First-principles data

hybrid DFT (HSE06) predicts that an interstitial Zn atom in zinc-blende gallium phosphide (#216) (q = +2) has a distance between Zn and its 4 nearest P neighbours of 2.41 Å, a Zn–P stretching force constant for the 4 nearest P neighbors of 3.8 eV/Å², a distance between Zn and its 6 nearest Ga neighbours of 2.84 Å and a Zn–Ga stretching force constant for the 6 nearest Ga neighbors of 2.0 eV/Å².